Calculated properties

GaAlZn4Sr2Ge2 (space group Amm2)
functional: DFT-r2SCAN
ρ: 5.582 g/cc
average nearest-neighbor distance ⟨dNN⟩: 2.703 Å
unit-cell parameter a: 6.087 Å
lattice parameter b: 6.091 Å
c-axis lattice parameter: 10.89 Å
average nearest-neighbor distance around Ga (CN = 5): 2.565 Å

Mo2O3 (space group R-3c), +1.5% uniaxial deformation along [11-20]
functional: DFT-PBEsol
calculated band gap: 0.00 eV

CuZnBa4O6 (space group C2/m)
functional: DFT-r2SCAN
min. optical phonon freq. at Γ (imag. as negative): 57.85 cm⁻¹

Au2In2Sb (space group P-3m1), -4.5% uniaxial strain along [11-20], other dimensions held
functional: DFT (LDA)
density of states within about 0.2 eV of the Fermi energy: 0.370 states/eV per atom

tetragonal KN3 (space group I4/mcm)
functional: DFT-HSE06
calculated min. direct gap: 5.566 eV

Zn2Mg2S3Se (space group P3m1), keeping the Cd2Zn2S3Se lattice
functional: DFT-HSE06
calculated min. direct gap: 2.975 eV

TiHfCN (space group Pmma)
functional: DFT-r2SCAN
cell volume per atom: 11.1 A^3/atom

ZnIrNb (space group P-6m2)
functional: revTPSS
density of states within about 0.2 eV of the Fermi energy: 0.656 states/eV per atom
average vF: 4.620 10⁵ m/s

LiGeAs (space group R-3m)
functional: DFT-HSE06
remark: doubtful: it includes the strain energy of another functional's geometry
E_f: -0.28 eV atom⁻¹

PbSn2SiO8 (space group C2/m)
functional: mBJ
electron effective mass: 0.30 m0

AlGaB2As4 (space group Pm)
functional: DFT-PBEsol
calculated band gap: 0.31 eV

InSrBa2 (space group P4/mmm)
functional: DFT-r2SCAN
cell volume per atom: 50.5 A^3/atom

Rb2SeSO5 (space group P1)
functional: DFT-HSE06
cell volume per atom: 22.0 A^3/atom

AlB3P3As (space group Pm)
functional: optB88-vdW
calculated band gap: 0.43 eV

SnCdSe2 (space group P4/mmm)
functional: DFT-r2SCAN
E_f: -0.52 eV atom⁻¹

Sc4PSe3 (space group Pm-3m), +2% biaxial strain in the (111) plane, other dimensions held
functional: DFT-r2SCAN
average nearest-neighbor distance ⟨dNN⟩: 2.746 Å
smallest first-neighbour distance of selenium: 2.746 Å
longest center-to-vertex distance in the Se coordination polyhedron: 2.746 Å

PtRh2DyB (space group P4/mmm)
functional: PBEsol+SOC
calculated band gap: 0.00 eV

Sc2Pd2AgAu (space group Amm2)
functional: PET-MAD-S 1.6 (machine-learned potential)
min. optical phonon freq. at Γ (imag. as negative): 27.34 cm⁻¹

CuZr4Hf (space group P4/mmm)
functional: DFT-PBEsol
B0: 107 GPa

SnTiSe2Te2 (space group C2/m)
functional: DFT-PBEsol
E_f: -0.53 eV atom⁻¹

Sn2HfS5Se (space group P3m1)
functional: rVV10
hole effective mass mh* harmonically averaged over directions: 0.592 m0
isotropic shear modulus μ (Hill approximation): 20.91 GPa
aggregate Young's modulus Y (VRH): 52.72 GPa
single-crystal elastic constant C11: 119.4 GPa
single-crystal elastic constant C12: 30.18 GPa

Ag5Ca (space group F-43m)
functional: DFT-PBEsol
min. optical phonon freq. at Γ (imag. as negative): 45.84 cm⁻¹

NbAu3Te4 (space group P-43m), -3% equibiaxial strain in (110)
functional: DFT-PBEsol
strain energy: 10.38 meV atom⁻¹
average in-plane normal stress (+ tensile, − compressive): -1.930 GPa

SnAu2Sr (space group R-3m)
functional: DFT-HSE06
density of states within about 0.2 eV of the Fermi energy: 0.265 states/eV per atom
average vF: 10.88 10⁵ m/s

AlFeMnMo (space group P4mm), +3.6% equibiaxial strain in (100)
functional: DFT-HSE06
min. optical phonon freq. at Γ (imag. as negative): 160.4 cm⁻¹

LuYLi2S4 (space group I-4m2)
functional: DFT-PBEsol
speed of sound (longitudinal, polycrystalline): 5.138 km/s
isotropic aggregate VS: 3.058 km/s
Debye temperature ΘD from the average sound velocity: 375.7 K

InRuZr2 (space group P4/mmm)
functional: optB86b-vdW
E_f: -0.43 eV atom⁻¹

ZrHf2S4Se2 (space group P3m1)
functional: vdW-DF-C09
hole effective mass mh* harmonically averaged over directions: 0.292 m0

Ti2LaNaO6 (space group R3)
functional: vdW-DF-C09
remark: doubtful
electron effective mass: 0.88 m0

CdBr3 (space group C2)
functional: DFT-r2SCAN
remark: doubtful: it relaxed to a cell whose proportions differ from the given one's by over 8%; without LO-TO splitting
maximum zone-center phonon frequency (no LO-TO splitting): 194 cm⁻¹

ordered W3Ge0.5Si0.5 (space group Pm-3)
functional: DFT-HSE06
remark: without LO-TO splitting
maximum zone-center phonon frequency (no LO-TO splitting): 316 cm⁻¹

Rb3Cr3Te5S (space group Cm)
functional: PET-OMat-S (machine-learned potential)
isotropic aggregate VS: 1.894 km/s
Debye temperature ΘD from the average sound velocity: 202.6 K